Simulation summary

With r2SCAN, we obtain for SrPtGaAl2 (I4mm) a states at Fermi level with spin-orbit coupling of 0.36 per eV per atom.